| Crystal | Case | Theory | Remark | Result |
|---|---|---|---|---|
| SiH4 on clean Si(100)-p(2×2) with buckled dimers | molecularly adsorbed at 0.85 per nm² | r²SCAN+rVV10 | this method missed its lab check; at best metastable, as a reacted form is lower in r2SCAN+rVV10 | energy of adsorption, negative when adsorption is favorable -0.43 eV |
| MoOI2 adsorbed on the Si-terminated (10-11) surface of hexagonal MoSi2 | - | optB88-vdW//rev-vdW-DF2 | the same calculation in rev-vdW-DF2 missed its lab check | Ead (negative = bound) -4.70 eV; formation energy (reference phases: Mo(s), HI(g), H2O(g), H2(g)) -4.04 eV |
| H2O adsorbed on fluorinated MgO(111), with 13.1 bridging F per nm² | coverage 1.09 per nm², intact | rev-vdW-DF2//r²SCAN+rVV10 | not checked against measurements | energy of adsorption, negative when adsorption is favorable -0.09 eV |
| HfCp(NMe2)3 adsorbed on TiN(111), with a full layer of O in the places of the next N | molecularly adsorbed at 0.68 per nm² | vdW-DF2 | not checked against measurements; an idealized termination; a bond of the surface opens | energy of adsorption, negative when adsorption is favorable -2.23 eV |
| Co(CO)3(NO) adsorbed on Ru(0001), with a quarter layer of O in hcp hollows (2×2) | coverage 0.99 per nm², intact | vdW-DF2 | not checked against measurements | energy of adsorption, negative when adsorption is favorable -0.59 eV |
| CO adsorbed on α-cristobalite SiO2(101) with 4.9 single silanols per nm² | coverage 0.61 per nm², intact | HSE06-D3//r²SCAN+rVV10 | the same calculation in r2SCAN+rVV10 missed its lab check | energy of adsorption, negative when adsorption is favorable -0.24 eV |
| atomic F adsorbed on chlorinated monoclinic HfO2(-111), with 2.3 terminal Cl and 6.9 bridging Cl per nm² | coverage of 0.76 × 10¹⁴ cm⁻² | RPBE-D3//r²SCAN+rVV10 | not checked against measurements | energy of adsorption, negative when adsorption is favorable -2.90 eV; ΔE_ads relative to ½ F2(g) -1.92 eV |
| Al(CH3CH(CH2)CH3)3 adsorbed on Al-terminated θ-CuAl2(001) precovered with 15.9 Al per nm² | lateral cell area: 1.83 nm² | RPBE//rev-vdW-DF2 | the same calculation in rev-vdW-DF2 missed its lab check on clean surfaces; the surface itself rearranges; a bond is so stretched that an adsorbate may be little more than its pieces; an adsorbed state may be short-lived | Ead (negative = bound) 0.31 eV |
| O2 adsorbed at a hydroxylated β-Ga2O3(010) surface with 5.8 singly coordinated and 5.8 bridging OH per nm² | molecularly adsorbed at 0.73 per nm² | rev-vdW-DF2//r²SCAN+rVV10 | not checked against measurements | energy of adsorption, negative when adsorption is favorable -0.13 eV |
| Mo(CO)6* on O-precovered Mo(110), 4.6 O nm⁻² | lateral cell area: 1.75 nm² | RPBE//rev-vdW-DF2 | the same calculation in rev-vdW-DF2 missed its lab check on clean surfaces | Ead (negative = bound) -1.65 eV; change in E_ads with respect to the pristine surface (positive = less strongly bound) 0.40 eV |
| I adatom on Si-terminated CoSi2(111) | - | optB88-vdW//rev-vdW-DF2 | the same calculation in rev-vdW-DF2 missed its lab check | Ead (negative = bound) -2.46 eV; ΔE_form (ref. HI(g) and H2(g)) -1.38 eV |
| HCl adsorbed on GaN(0001), with H on three in four of the top Ga atoms | molecularly adsorbed at 0.95 per nm² | RPBE-D3//r²SCAN+rVV10 | not checked against measurements; the slab has an unscreened polarization field; at best metastable, as a reacted form is lower in r2SCAN+rVV10 | energy of adsorption, negative when adsorption is favorable -0.15 eV |